Simulation summary

formula	symmetry	system	theory	remark	electron effective mass m* [m₀]	measured
RbNaLi2O2	Pmn21	under uniaxial strain of +2.4% in the [001] direction	PBE+D4	-	0.46	-
Li2SrSnS4	I-42m	under uniaxial strain of +2.4% in the [100] direction	r2SCAN	doubtful	0.72	-
Sc3C2I	P-3m1	-	r2SCAN	-	0.50	-
AlOCl	P2/c	at the lattice parameters of FeOCl	SCAN	-	0.40	-
zincblende SnC	F-43m	-	LDA (VWN)	-	0.08	-
AlAs	-	under biaxial strain of +1.6% in the (110) plane	r2SCAN	doubtful	0.32	unstrained AlAs (zinc blende, F-43m): electron mass 0.71 m_e (density-of-states)
Ag3PS4	Pmn21	-	r2SCAN	-	0.24	-
Mg2TiSiO6	R3	-	r2SCAN	-	2.32	-
Si3GeAs4SeO	P1	-	PBEsol	-	0.55	-
cubic SrHfO3	-	pressure: 2 GPa	WC	-	0.47	-
wurtzite CdS	P63mc	-	PBEsol	-	0.12	electron mass 0.21 m_e (average weighted mass)
Mg2CdZn3O6	Cm	+1% biaxial strain in (001), no Poisson relaxation	PBE	doubtful: the differences between the cells may be largely numerical noise or rounding	0.20	-
MoCrO6	Amm2	under biaxial strain of +0.75% in the (001) plane	r2SCAN	-	0.93	-
YSc5In2N8	R3m	under uniaxial strain of +3% in the [11-20] direction	PBE	doubtful	0.53	-
GeSi3O8	P-4	+3% uniaxial strain along [100], other dimensions held	PBEsol	-	0.60	-
Mo4SSe7	P3m1	-	LDA	-	0.59	-